Calculated properties

Crystal; Space group; System; Method; Remark; Result; observed
CGe2Pb5; I-42m; -; r2SCAN meta-GGA; -; volume 30.2 Å³/atom; -
Ru2Al3; I4/mmm; -; BEEF-vdW; -; "density of states within about 0.2 eV of the Fermi level 0.262 states/eV per atom; Drude plasma energy (mean over directions) 4.184 eV; Drude plasma energy (in the basal plane) 4.703 eV; Drude plasma energy (along c) 2.876 eV; resistivity times mean free path, ρλ (mean over directions) 17.24 10⁻¹⁶ Ω m²; resistivity times mean free path, ρλ (in the basal plane) 13.99 10⁻¹⁶ Ω m²"; -
P2Te5; Fdd2; -; GGA-PBEsol; doubtful; "mean electronic relative permittivity 14.38; long-wavelength refractive index (mean over directions) 3.791"; -
LaCu2Ga3; P6/mmm; (10-10) in-plane biaxial strain of +0.8%; r²SCAN+SOC; -; volume 17.4 Å³/atom; -
InAl3P3Bi; P3m1; at 1.5 GPa; N12; -; density of states within about 0.2 eV of the Fermi level 0.123 states/eV per atom; -
CuInSO; C2/m; -; TM; -; mean electron mass 0.29 m_e; -
NaBC; P6_3/mmc; -; r²SCANh; -; computed band gap 1.99 eV; -
LaGaF6; R-3; -; SevenNet-l3i5 (machine-learned potential); doubtful; "elastic constant C44 60.45 GPa; Poisson's ratio (Hill average) 0.346; longitudinal speed of sound in a polycrystal 5.934 km/s; transverse speed of sound in a polycrystal 2.878 km/s; elastic Debye temperature 359.6 K"; -
spinel Ni2GeO4; -; (001) in-plane biaxial strain of +1%; PBEsol+DMFT; -; "largest lasting moment of a d shell in the paramagnet 1.876 μB; largest instantaneous moment of a d shell 1.909 μB"; -
Ti3Ru; Immm; -; GGA-PBEsol; -; bulk modulus 158 GPa; -
CdBeSe2; I-42d; -; rSCAN; doubtful: it includes the strain energy of another functional's geometry; energy of formation -0.82 eV/atom; -
CsLuSTe; R3m; cell parameters taken from CsLaSTe; GGA-PBEsol; without LO-TO splitting; top optical phonon 184 cm-1; -
Li2O; P42/mnm; +3% biaxial strain in the (001) plane, other dimensions held; HSEsol; -; computed band gap 4.64 eV; unstrained Li2O (Fm-3m): band gap = 8.0 eV (single crystal)
Zr4AgGa; I422; -; GGA-PBEsol; -; volume 20.1 Å³/atom; -
Zn5AgSi; P4/mmm; -; r²SCAN+SOC; -; energy of formation 0.08 eV/atom; -
Sc3Al3PNO6; Cm; -; GGA-PBEsol; -; energy of formation -2.54 eV/atom; -
TiMo2S5Se; P3m1; -; rVV10; -; "elastic constant C33 51.78 GPa; elastic constant C44 12.28 GPa; Poisson's ratio (Hill average) 0.263"; -
Sr4SnTe5; I4/mmm; +1.5% uniaxial strain along [001]; r2SCAN meta-GGA; -; lowest optical phonon at the zone centre (negative if imaginary) -75.59 cm⁻¹; -
Mg2GeSe4; I-42m; -; DFT-LDA; -; "shear modulus (Hill average) 10.55 GPa; Young's modulus (Hill average) 28.36 GPa; elastic constant C11 45.71 GPa; elastic constant C12 19.09 GPa; elastic constant C13 27.91 GPa"; -
Hf2ZrCu; P4/mmm; -; rMGGAC; doubtful: the run may have ended in a false, metastable or unconverged electronic or spin state; "density of states within about 0.2 eV of the Fermi level 0.711 states/eV per atom; mean Fermi velocity 2.669 10⁵ m/s"; -
In2Sb2S3Se3; R3m; (0001) in-plane biaxial strain of +1%; rVV10; -; volume 26.0 Å³/atom; -
KF; Fm-3m; -; HSE06 hybrid DFT; -; computed band gap 8.08 eV; band gap = 10.8 eV
Ag2ZrF6; P-31m; -; SevenNet-l3i5 (machine-learned potential); -; energy of formation -2.56 eV/atom; -
Cd2HgSSe2; P3m1; -; HLE17; -; mean electron mass 0.10 m_e; -